Within r2SCAN+rVV10, polar orthorhombic (Pca21) Hf0.5Zr0.5O2 with Y on 6.25% of the cation sites and compensating vacancies on 1.56% of the O sites (clamped to the polar phase's (001) plane at +3% biaxial strain, in its own lowest orientation, one quasi-random Hf15Zr15Y2O63 cell) is found to have a Bader charge of Y (average) of 2.25 e, a Bader charge of Hf (average) of 2.73 e, a Bader charge of Zr (average) of 2.69 e and a Bader charge of O (average) of -1.36 e.
Y-substituted m-phase ZrO2 (P21/c) with an Y cation fraction of 12.5% and a compensating O-vacancy fraction of 3.12% (film constrained in plane to the (111) net of the polar phase, biaxially strained by +2%, own lowest-energy orientation, alloy modeled by one Zr28Y4O62 SQS) was studied in r2SCAN+rVV10, where its Bader charge of Y (average) equals 2.24 e, its Bader charge of Zr (average) equals 2.67 e and its Bader charge of O (average) equals -1.35 e.
monoclinic (P21/c) ZrO2 with Y on 6.25% of the cation sites and compensating vacancies on 1.56% of the O sites (clamped to the polar phase's (111) plane at +3% biaxial strain, in its own lowest orientation, one quasi-random Zr30Y2O63 cell) was studied in r2SCAN+rVV10, where its Bader charge of Y (average) equals 2.24 e, its Bader charge of Zr (average) equals 2.68 e and its Bader charge of O (average) equals -1.35 e.
Y-substituted m-phase HfO2 (P21/c) with an Y cation fraction of 6.25% and a compensating O-vacancy fraction of 1.56% (film constrained in plane to the (001) net of the polar phase, biaxially strained by +2%, own lowest-energy orientation, alloy modeled by one Hf30Y2O63 SQS) was studied in r2SCAN+rVV10, where its Bader charge of Y (average) equals 2.23 e, its Bader charge of Hf (average) equals 2.72 e and its Bader charge of O (average) equals -1.37 e.